{"compound": "Ti₂CN", "space_group": "I4₁/amd, No. 141", "system": "tin-on-nitrogen substitution (Sn_N), chemically ordered alloy", "method": "RPBE on r2SCAN geometries", "remark": "not checked against measurements", "heat of solution of tin (references: bulk Sn, N₂) [eV]": 9.25}
{"compound": "single interstitial Ti atom in a-SiO₂", "system": "charge q = +2, EF − E_VBM = Eg/2, mean of the per-cell minimum-energy sites", "method": "r2SCAN+rVV10 on r2SCAN geometries", "remark": "not checked against measurements; a learned potential made the glass", "solution energy relative to bulk Ti [eV]": 1.36, "E_sol (ref. free Ti atom) [eV]": -3.52}
{"compound": "trinickel silicide", "space_group": "Pm-3m, No. 221", "system": "copper-on-nickel substitution (Cu_Ni), chemical-potential range limited by precipitation of the pure elements or by vacancies forming spontaneously, without other compounds as competing phases", "method": "r²SCAN", "remark": "not checked against measurements", "heat of solution of bulk copper at the Ni-rich limit [eV]": 0.41, "heat of solution of bulk copper at the Si-rich limit [eV]": -0.17}
{"compound": "zirconium(IV) carbide", "space_group": "Fm-3m, No. 225", "system": "cadmium-on-zirconium substitution (Cd_Zr), chemical-potential range limited by precipitation of the pure elements or by vacancies forming spontaneously, without other compounds as competing phases", "method": "r²SCAN", "remark": "not checked against measurements", "heat of solution of bulk cadmium at the Zr-rich limit [eV]": 6.01, "heat of solution of bulk cadmium at the C-rich limit [eV]": 4.86}
{"compound": "titanium(III) nitride", "space_group": "Fm-3m, No. 225", "system": "rhodium in an interstitial position (Rhᵢ)", "method": "optB86b-vdW on r2SCAN geometries", "remark": "not checked against measurements", "solution energy of Rh relative to bulk Rh [eV]": 9.37}
{"compound": "dipalladium silicide", "space_group": "P-62m, No. 189", "system": "silver-on-palladium substitution (Ag_Pd), lowest-energy inequivalent site", "method": "r²SCAN", "remark": "not checked against measurements", "solution energy of Ag relative to bulk Ag and bulk Pd [eV]": 1.03}
{"compound": "hafnium(III) nitride", "space_group": "Fm-3m, No. 225", "system": "beryllium-on-hafnium substitution (Be_Hf)", "method": "RPBE on r2SCAN geometries", "remark": "not checked against measurements", "solution energy of Be relative to bulk Be and bulk Hf [eV]": 2.12}
{"compound": "Mo3Si", "space_group": "Pm-3n", "system": "In on Mo's site, rich limits set by the pure elements or spontaneous vacancies, ignoring other compounds", "method": "RPBE on r2SCAN geometries", "remark": "not checked against measurements", "heat of solution of bulk indium at the Mo-rich limit [eV]": 3.32, "heat of solution of bulk indium at the Si-rich limit [eV]": 2.91}
{"compound": "ScAl", "space_group": "Pm-3m, No. 221", "system": "magnesium-on-aluminum substitution (Mg_Al), chemical-potential range limited by precipitation of the pure elements or by vacancies forming spontaneously, without other compounds as competing phases", "method": "PBEsol on r2SCAN geometries", "remark": "not checked against measurements", "heat of solution of bulk magnesium at the Sc-rich limit [eV]": -0.34, "heat of solution of bulk magnesium at the Al-rich limit [eV]": 0.59}
{"compound": "single interstitial Hf atom in a-Si₃N₄", "system": "q = 0, ensemble mean over amorphous models, lowest-energy site in each", "method": "DD-PBE0 on r2SCAN geometries", "remark": "not checked against measurements; a learned potential made the glass; the guest binds to a flaw of the glass in some cells", "E_sol (ref. free Hf atom) [eV]": -6.78}
{"compound": "Ta2AlC", "space_group": "P63/mmc", "system": "Be on Al's site", "method": "optB86b-vdW on r2SCAN geometries", "remark": "not checked against measurements", "solution energy of Be relative to bulk Be and bulk Al [eV]": 1.04}
{"compound": "ruthenium monosilicide", "space_group": "Pm-3m, No. 221", "system": "iridium-on-ruthenium substitution (Ir_Ru), chemical-potential range limited by precipitation of the pure elements or by vacancies forming spontaneously, without other compounds as competing phases", "method": "RPBE on r2SCAN geometries", "remark": "not checked against measurements", "heat of solution of bulk iridium at the Ru-rich limit [eV]": -0.27, "heat of solution of bulk iridium at the Si-rich limit [eV]": -0.74}
{"compound": "excess Ni atom in borophosphosilicate glass with B/Si = 3/14 and P/Si = 2/14", "system": "charge q = +1, EF − E_VBM = Eg/2, mean of the per-cell minimum-energy sites", "method": "r²SCAN", "remark": "not checked against measurements; the glass is a bond-switching model", "solution energy relative to bulk Ni [eV]": 1.64, "E_sol (ref. free Ni atom) [eV]": -2.95}
{"compound": "single interstitial Li atom in a-Ta₅₀N₃₂O₁₈", "system": "initially placed in the largest voids and relaxed, averaged over sites", "method": "PBEsol on r2SCAN geometries", "remark": "not checked against measurements; a learned potential made the glass; the glass settled further at some sites", "solution energy relative to bulk Li [eV]": -1.36}
{"compound": "iridium(IV) oxide", "space_group": "P4₂/mnm, No. 136", "system": "cobalt-on-oxygen substitution (Co_O), chemical-potential range limited by precipitation of the pure elements or by vacancies forming spontaneously, without other compounds as competing phases", "method": "RPBE on r2SCAN geometries", "remark": "not checked against measurements", "heat of solution of bulk cobalt at the Ir-rich limit [eV]": 3.42, "heat of solution of bulk cobalt at the O-rich limit [eV]": 4.33}
{"compound": "niobium subnitride", "space_group": "P-31m, No. 162", "system": "zirconium-on-niobium substitution (Zr_Nb)", "method": "PBEsol on r2SCAN geometries", "remark": "not checked against measurements", "solution energy of Zr relative to bulk Zr and bulk Nb [eV]": -0.53}
{"compound": "pentatitanium trisilicide", "space_group": "P6₃/mcm, No. 193", "system": "vanadium-on-titanium substitution, lowest of the nonequivalent sites, elemental-reference or zero-vacancy-energy bounds for the rich limits, equilibrium with other compounds disregarded", "method": "optB86b-vdW on r2SCAN geometries", "remark": "not checked against measurements", "heat of solution of bulk vanadium at the Ti-rich limit [eV]": 0.11, "heat of solution of bulk vanadium at the Si-rich limit [eV]": -1.13}
{"compound": "platinum dialuminide", "space_group": "Fm-3m, No. 225", "system": "carbon in an interstitial position (Cᵢ), energetically most favorable site, C supplied by CH₄ precursor, H₂ given off", "method": "r2SCAN+rVV10 on rescaled r2SCAN geometries", "remark": "not checked against measurements; the lowest interstitial has a host atom off its site, which may take a high barrier to reach; in the undisturbed crystal it would dissolve less, bind to vacancies more strongly and perhaps move faster", "dissolution energy neglecting zero-point vibrations [eV]": 3.39, "solution energy E_sol with r²SCAN ZPE [eV]": 2.80}
{"compound": "glassy GeSe₂", "system": "one H2O molecule, energetically preferred site in one glass model, centered 3.08 Å from the nearest atom of the unperturbed network, closest approach H–Se at 2.54 Å", "method": "r2SCAN on r2SCAN+rVV10 geometries", "remark": "not checked against measurements; a learned potential made the glass", "dissolution energy (referenced to the free gas, negative if favorable) [eV]": -0.38}
{"compound": "an extra Ni atom in organosilicate glass (SiCOH) with CH2 as a quarter of its bridges", "system": "charge -1, Fermi level at mid-gap, mean over cells' lowest sites", "method": "r²SCAN", "remark": "not checked against measurements; the glass is a bond-switching model", "solution energy relative to bulk Ni [eV]": 4.06, "E_sol (ref. free Ni atom) [eV]": -0.53}
{"compound": "TiC", "space_group": "Fm-3m", "system": "Sb on Ti's site, rich limits set by the pure elements or spontaneous vacancies, ignoring other compounds", "method": "optB86b-vdW on r2SCAN geometries", "remark": "not checked against measurements", "heat of solution of bulk antimony at the Ti-rich limit [eV]": 6.03, "heat of solution of bulk antimony at the C-rich limit [eV]": 5.16}
{"compound": "TaSi2", "space_group": "P6222", "system": "interstitial Sb", "method": "RPBE on r2SCAN geometries", "remark": "not checked against measurements; it pushes an atom of Si off its site", "solution energy of Sb relative to bulk Sb [eV]": 5.72}
{"compound": "tantalum(III) nitride", "space_group": "P-62m, No. 189", "system": "cadmium-on-tantalum substitution (Cd_Ta), lowest of the nonequivalent sites, elemental-reference or zero-vacancy-energy bounds for the rich limits, equilibrium with other compounds disregarded", "method": "r²SCAN", "remark": "not checked against measurements; may not be converged with the cell's size", "heat of solution of bulk cadmium at the Ta-rich limit [eV]": 4.33, "heat of solution of bulk cadmium at the N-rich limit [eV]": 1.63}
{"compound": "an extra Cd atom in porous organosilicate glass (SiCOH) with two methyl groups to three Si", "system": "charge +1, Fermi level at mid-gap, mean over cells' lowest sites", "method": "DD-PBE0 on r2SCAN geometries", "remark": "not checked against measurements; the glass is a bond-switching model", "E_sol (ref. free Cd atom) [eV]": 0.36}
{"compound": "Ta₄N₅", "space_group": "I4/m, No. 87", "system": "lithium in an interstitial position (Liᵢ)", "method": "optB86b-vdW on r2SCAN geometries", "remark": "not checked against measurements", "solution energy of Li relative to bulk Li [eV]": -1.27}
{"compound": "single interstitial Ir atom in a-W₅₀Si₂₀N₃₀", "system": "initially placed in the largest voids and relaxed, averaged over sites", "method": "PBEsol on r2SCAN geometries", "remark": "not checked against measurements; a learned potential made the glass", "solution energy relative to bulk Ir [eV]": 0.20}
{"compound": "single interstitial Li atom in a-Cu₅₀Ta₅₀", "system": "initially placed in the largest voids and relaxed, averaged over sites", "method": "RPBE on r2SCAN geometries", "remark": "not checked against measurements; a learned potential made the glass", "solution energy relative to bulk Li [eV]": 0.56, "dissolution energy at the saddle point of the lowest-barrier hop, relative to bulk Li [eV]": 1.39}
{"compound": "niobium disilicide", "space_group": "P6₂22, No. 180", "system": "antimony-on-silicon substitution (Sb_Si)", "method": "PBEsol on r2SCAN geometries", "remark": "not checked against measurements", "solution energy of Sb relative to bulk Sb and bulk Si [eV]": 1.51}
{"compound": "niobium trialuminide", "space_group": "I4/mmm, No. 139", "system": "magnesium-on-aluminum substitution (Mg_Al), lowest of the nonequivalent sites, elemental-reference or zero-vacancy-energy bounds for the rich limits, equilibrium with other compounds disregarded", "method": "optB86b-vdW on r2SCAN geometries", "remark": "not checked against measurements", "heat of solution of bulk magnesium at the Nb-rich limit [eV]": 0.26, "heat of solution of bulk magnesium at the Al-rich limit [eV]": 0.81}
{"compound": "AlTi2N", "space_group": "No. 194", "system": "Ag replacing N", "method": "optB86b-vdW on r2SCAN geometries", "remark": "not checked against measurements", "heat of solution of silver (references: bulk Ag, N₂) [eV]": 9.86}
{"compound": "single interstitial Rh atom in a-GeSe", "system": "charge q = +1, EF − E_VBM = Eg/2, mean of the per-cell minimum-energy sites", "method": "r2SCAN+rVV10 on r2SCAN geometries", "remark": "not checked against measurements; a learned potential made the glass", "solution energy relative to bulk Rh [eV]": -0.88, "E_sol (ref. free Rh atom) [eV]": -6.67}
{"compound": "glassy Nb₂O₅", "system": "one N2 molecule, energetically preferred site in one glass model, centered 2.77 Å from the nearest atom of the unperturbed network, closest approach N–O at 2.78 Å", "method": "rev-vdW-DF2 on r2SCAN+rVV10 geometries", "remark": "not checked against measurements; a learned potential made the glass", "dissolution energy (referenced to the free gas, negative if favorable) [eV]": -0.16}